DFT results

| Compound | Space group | Case | Functional | Remark | Result |
|---|---|---|---|---|---|
| BaPd2Au4 | I4/mmm | neutral barium vacancy, 28-atom cell, μi = μi(pure element) | PET-OMAD-S (machine-learned potential) | - | ΔEf 3.37 eV |
| As2O3 | - | sheet | hybrid DFT (HSE06) | - | E_vac − E_CBM 1.70 eV |
| LaBiO4 | P2_1/c | fluorine-for-oxygen substitution (site 4 of 4), sublattice concentration 1/16 | DFT (r2SCAN) | doubtful: the moment doesn't fit the electron count, so bands are partly filled on this k-mesh | computed widest gap in the density of states around EF 2.076 eV; computed ε(lowest unoccupied) − ε(highest occupied) 0.000 eV |
| VGe2 | P6222 | - | BLYP | - | density of states N(E) averaged over approximately EF ± 0.4 eV 0.536 states/eV per atom |
| MgCuAs | P3m1 | (11-20) surface, 6.2 Å film | r2SCAN+D3(BJ)-ATM | - | computed bandgap 0.36 eV |
| MgZn2Se3 | I-4m2 | (100) slab, 4.0 Å thick layer | PBEsol+D3 | doubtful: it includes the strain energy of another functional's geometry | surface formation energy 0.58 J/m^2 |
| platinum disulphide (PtS2) | R-3m | 2D sheet, 3L | r2SCAN+D3(BJ) | doubtful | electron effective mass m* 0.36 m_e |
| Rb2PdP2 | Cmcm | (100) slab, 13.0 Å thick layer | r2SCAN+SOC | doubtful: it includes the strain energy of another functional's geometry | surface formation energy 0.37 J/m^2 |
| Ni3InSnSe2 | R-3m | neutral Sn-on-In antisite, 28-atom cell, from the pure elements | DFT-PBEsol | - | ΔEf 0.19 eV |
| HfPtZn | Cmcm | (100) slab, 4.3 Å thick layer | DFT-PBEsol | - | vacuum work function 4.55 eV |
| ordered In0.5Ga0.5As0.375Sb0.625 | P1 | phosphorus-for-arsenic substitution (site 2 of 2), sublattice concentration 1/6 | HISS | - | computed widest gap in the density of states around EF 0.691 eV; computed ε(lowest unoccupied) − ε(highest occupied) 0.691 eV |
| Fe2ZrO5 | Cmcm | - | DD-r2SCANH | - | computed widest gap in the density of states around EF 2.882 eV; computed ε(lowest unoccupied) − ε(highest occupied) 2.882 eV; highest spin magnetic moment among all atomic sites 4.064 μB |